First-principles data

The reaction O-[C3H9Si]* + Ru(EtCp)2 → O-Ru(EtCp)* + [C3H9Si]EtCp (Ru(EtCp)2 = bis(ethylcyclopentadienyl)ruthenium) at a full inhibitor layer of (dimethylamino)trimethylsilane (bound by SiMe3(NMe2) + H* → SiC3H9* + C2H7N; 2.8 per nm²) on wurtzite CoO(0001) with 5.7 bridging OH per nm² (a model of native cobalt oxide) (1.40 nm² surface unit cell) was studied in rev-vdW-DF2//r2SCAN+rVV10 (remark: not checked against measurements; from a constrained structure, not a true saddle; this method nearly closes the oxide's gap), where its saddle-point energy relative to the isolated reactants equals 5.74 eV and its transition-state energy relative to the adsorbed state equals 6.29 eV.
Within HSE06-D3(BJ)//r2SCAN+rVV10, the reaction O-[C3H9Si]* + ZnEt2 → O-ZnEt* + [C3H9Si]Et (ZnEt2 = diethylzinc) at a full inhibitor layer of (dimethylamino)trimethylsilane (bound by SiMe3(NMe2) + H* → SiC3H9* + C2H7N; 2.5 per nm²) on a-HfO2 (6.7 OH/nm²) (1.19 nm² surface unit cell) (remark: not checked against measurements; one patch of a glass that a learned potential made) is found to have a saddle-point energy relative to the isolated reactants of 1.57 eV, a transition-state energy relative to the adsorbed state of 2.24 eV, a reaction energy before product desorption, relative to the separated reactants of -0.86 eV and an E(separated products) − E(separated reactants) of 0.10 eV.